At the r2SCAN+rVV10 level, wurtzite ZnO with Li on 16.7% of the cation sites and Ga on 16.7% of the cation sites (stress-free, one quasi-random Zn32Li8Ga8O48 cell) shows a mean Zn charge state from Bader partitioning, positive for electron loss of 1.28 e, a mean Li charge state from Bader partitioning, positive for electron loss of 0.89 e, a mean Ga charge state from Bader partitioning, positive for electron loss of 1.91 e and a mean O charge state from Bader partitioning, positive for electron loss of -1.32 e.

At the r2SCAN+rVV10 level, layered hexagonal phase of ZnO with a beryllium cation fraction of 8.33%, constrained to stay flat (Zn44Be4O48 SQS supercell, one configuration, coherent with wurtzite (0001) at +2% biaxial strain) shows a mean Zn charge state from Bader partitioning, positive for electron loss of 1.31 e, a mean Be charge state from Bader partitioning, positive for electron loss of 1.76 e and a mean O charge state from Bader partitioning, positive for electron loss of -1.34 e.

At the r2SCAN+rVV10 level, cubic rocksalt (B1) ZnO with 8.33% manganese substitution on the cation sublattice (zero stress, one Zn44Mn4O48 special quasirandom structure (SQS)) shows a mean Zn charge state from Bader partitioning, positive for electron loss of 1.33 e, a mean Mn charge state from Bader partitioning, positive for electron loss of 1.48 e and a mean O charge state from Bader partitioning, positive for electron loss of -1.35 e.

At the r2SCAN+rVV10 level, centrosymmetric orthorhombic (Pbcn) Hf0.5Zr0.5O2 with Zn dopants on 3.12% and W dopants on 3.12% of the metal sites (zero stress, one Hf15Zr15ZnWO64 special quasirandom structure (SQS)) shows a mean Zn charge state from Bader partitioning, positive for electron loss of 1.42 e, a mean Hf charge state from Bader partitioning, positive for electron loss of 2.73 e, a mean Zr charge state from Bader partitioning, positive for electron loss of 2.70 e, a mean W charge state from Bader partitioning, positive for electron loss of 3.18 e and a mean O charge state from Bader partitioning, positive for electron loss of -1.34 e.

According to r2SCAN+rVV10, w-Zn0.67Mg0.33O with 12.5% In and 6.25% compensating vacancies on the cation sublattice (zero stress, one Zn23Mg16In6O48 special quasirandom structure (SQS)) has a mean Zn charge state from Bader partitioning, positive for electron loss of 1.28 e, a mean Mg charge state from Bader partitioning, positive for electron loss of 1.74 e, a mean In charge state from Bader partitioning, positive for electron loss of 1.86 e and a mean O charge state from Bader partitioning, positive for electron loss of -1.43 e.

According to r2SCAN+rVV10, layered hexagonal ZnO, held flat, with Y substituted on 8.33% of cation sites and 4.17% of cation sites left vacant for charge compensation (zero stress, one Zn42Y4O48 special quasirandom structure (SQS)) has a mean Zn charge state from Bader partitioning, positive for electron loss of 1.30 e, a mean Y charge state from Bader partitioning, positive for electron loss of 2.17 e and a mean O charge state from Bader partitioning, positive for electron loss of -1.32 e.

At the r2SCAN+rVV10 level, rocksalt-structured ZnO with substitutional Sn (4.17% of cation sites) and charge-compensating cation vacancies (4.17% of cation sites) (zero stress, one Zn44Sn2O48 special quasirandom structure (SQS)) shows a mean Zn charge state from Bader partitioning, positive for electron loss of 1.34 e, a mean Sn charge state from Bader partitioning, positive for electron loss of 2.52 e and a mean O charge state from Bader partitioning, positive for electron loss of -1.33 e.

According to r2SCAN+rVV10, zinc blende Zn0.67Mg0.33O:S with S on 4.17% of anion sites (zero stress, one Zn32Mg16O46S2 special quasirandom structure (SQS)) has a mean Zn charge state from Bader partitioning, positive for electron loss of 1.25 e, a mean Mg charge state from Bader partitioning, positive for electron loss of 1.73 e, a mean O charge state from Bader partitioning, positive for electron loss of -1.43 e and a mean S charge state from Bader partitioning, positive for electron loss of -1.01 e.

According to r2SCAN+rVV10, rock salt ZnO with Na on 8.33% of the cation sites and compensating vacancies on 4.17% of the O sites (stress-free, one quasi-random Zn44Na4O46 cell) has a mean Zn charge state from Bader partitioning, positive for electron loss of 1.31 e, a mean Na charge state from Bader partitioning, positive for electron loss of 0.85 e and a mean O charge state from Bader partitioning, positive for electron loss of -1.33 e.